First-principles data

PdPtCo₂ (P4/mmm, #123), Pd-site Li (LiPd), 25% Li by optB88-vdW => density of states within about 0.4 eV of the Fermi level 1.215 states/eV per atom, spin polarisation near the Fermi level -63.15 %, net spin moment of the cell 16.16 μB, largest spin moment on one atom 1.785 μB
ZrNb2N3 (P-6m2), neutral Nb-on-Zr antisite, 48-atom cell by v2-sregTM => density of states within about 0.4 eV of the Fermi level 0.303 states/eV per atom
C15 Ir₂Pu, neutral Ir antisite on the Pu site (IrPu), 24-atom cell by LDA => density of states within about 0.4 eV of the Fermi level 2.036 states/eV per atom, spin polarisation near the Fermi level 66.47 %, net spin moment of the cell 30.8 μB, largest spin moment on one atom 4.589 μB
Al₄Ag₆Y (P6̄m2, #187), Ag-site Au (AuAg) (11-fold site), 1 in 18 by mBEEF => density of states within about 0.4 eV of the Fermi level 0.325 states/eV per atom
SnPdY (P6̄2m, #189), Y-site Zr (ZrY), 16.7% Zr by HSE06 => density of states within about 0.4 eV of the Fermi level 0.273 states/eV per atom
PdRh₄Sr₂Sb₃ (P4̄m2, #115), neutral vacancy on the Sb sublattice (VSb) (4-fold site), 30-atom cell by r2SCAN => density of states within about 0.4 eV of the Fermi level 0.637 states/eV per atom
CuNiP (F-43m), Co substituting for Ni, 1 in 8 by r2SCAN => density of states within about 0.4 eV of the Fermi level 0.588 states/eV per atom
NbMn2S6, O substituting for S (next to 1 Mn and 2 Nb) in a sheet, 1 in 18 by PBEsol (remark: doubtful: the cells may be in different spin or electronic states, so their differences needn't come from the stated change) => density of states within about 0.4 eV of the Fermi level 0.355 states/eV per atom, spin polarisation near the Fermi level -42.64 %
Al₆CuRu₅ (C2/m, #12), Al-site Si (SiAl) (next to 6 Al, 2 Cu and 6 Ru), 1 in 12 by PBEsol => density of states within about 0.4 eV of the Fermi level 0.449 states/eV per atom
CuSc₂Se₄ (I4₁/amd, #141), Se-site Cl (ClSe), 1 in 16 by PBEsol => density of states within about 0.4 eV of the Fermi level 0.418 states/eV per atom
ZnRu₅Nb₄ (P4/mmm, #123), neutral vacancy on the Zn sublattice (VZn), 40-atom cell by r2SCAN+D3(BJ)-ATM => density of states within about 0.4 eV of the Fermi level 0.908 states/eV per atom
Ir2Al8Ge (C2/m) by r2SCAN+SOC => density of states within about 0.4 eV of the Fermi level 0.227 states/eV per atom
Y2TiPt3Al4 (P-4m2), neutral Y-on-Pt antisite (5-fold site), 30-atom cell by HSE03 => density of states within about 0.4 eV of the Fermi level 0.500 states/eV per atom
Sn₂Cu₂Au₃Ag (Pm, #6) by HSE06 => density of states within about 0.4 eV of the Fermi level 0.280 states/eV per atom
Mo5Ag2 (I4/mmm) by v2-sregTM => density of states within about 0.4 eV of the Fermi level 0.828 states/eV per atom
1T-TiSe2 (P-3m1), Re substituting for Ti, 25% Re by PBEsol => density of states within about 0.4 eV of the Fermi level 0.580 states/eV per atom